Computed values

Experimentally, Bi2Rb3Br9 (phase not stated) has a density of 4.51 g/cm³ (single crystal). Within r²SCAN+rVV10, trigonal Bi2Rb3Br9 (space group P-3m1) is found to have a mass per unit volume of 4.49 g/cm³, a decomposition energy ΔEd (compound minus competing phases) of 26 meV/atom and a crystal binding energy relative to isolated atoms of 2.84 eV per atom. Within DFT (r2SCAN), LiNi2ZnB2 (space group P6222) is found to have a mass per unit volume of 5.82 g/cm³, a crystal binding energy relative to isolated atoms of 4.39 eV per atom and a DOS(EF) of 0.305 per eV per atom. Within DFT (PBE), orthorhombic InAu6Dy (space group Pmmn) is found to have a mass per unit volume of 15.45 g/cm³, a decomposition energy ΔEd (compound minus competing phases) of 19 meV/atom and a DOS(EF) of 0.41 per eV per atom. trigonal Y2AgPSe2 (space group P-3m1) was studied in DFT (r2SCAN), where its mass per unit volume equals 5.53 g/cm³, its decomposition energy ΔEd (compound minus competing phases) equals 96 meV/atom and its crystal binding energy relative to isolated atoms equals 4.80 eV per atom. hexagonal Ti6Si2B (space group P-62m) was studied in DFT (PBE), where its mass per unit volume equals 4.44 g/cm³, its decomposition energy ΔEd (compound minus competing phases) equals -20 meV/atom, its crystal binding energy relative to isolated atoms equals 5.89 eV per atom and its DOS(EF) equals 0.59 per eV per atom. Experiment gives ZrI3 (phase not stated) a density of 5.18 g/cm³. ZrI3 (space group C2/c) was studied in r²SCAN+D4, where its mass per unit volume equals 5.07 g/cm³ and its decomposition energy ΔEd (compound minus competing phases) equals 37 meV/atom. Within DFT (PBE), rhombohedral Mn2Eu7S10 (space group R-3m) is found to have a mass per unit volume of 5.15 g/cm³, a decomposition energy ΔEd (compound minus competing phases) of 63 meV/atom, a crystal binding energy relative to isolated atoms of 4.45 eV per atom and a DOS(EF) of 0.86 per eV per atom. Pd2GaSi (space group P63/mmc) was studied in DFT (r2SCAN), where its mass per unit volume equals 8.44 g/cm³, its decomposition energy ΔEd (compound minus competing phases) equals 146 meV/atom, its crystal binding energy relative to isolated atoms equals 4.36 eV per atom and its DOS(EF) equals 0.26 per eV per atom. cubic AuBa (space group Pm-3m) was studied in DFT (PBE), where its mass per unit volume equals 8.55 g/cm³, its decomposition energy ΔEd (compound minus competing phases) equals 33 meV/atom, its crystal binding energy relative to isolated atoms equals 3.18 eV per atom and its DOS(EF) equals 0.86 per eV per atom. KZnAs (space group P63/mmc) was studied in DFT (r2SCAN), where its mass per unit volume equals 3.79 g/cm³, its decomposition energy ΔEd (compound minus competing phases) equals -103 meV/atom and its crystal binding energy relative to isolated atoms equals 2.34 eV per atom. Within DFT (PBE), tetragonal MnTa2B2 (space group P4/mbm) is found to have a mass per unit volume of 12.93 g/cm³, a decomposition energy ΔEd (compound minus competing phases) of 14 meV/atom, a crystal binding energy relative to isolated atoms of 7.23 eV per atom and a DOS(EF) of 0.53 per eV per atom. rhombohedral ScTm3S6 (space group R3) was studied in DFT (r2SCAN), where its mass per unit volume equals 5.07 g/cm³.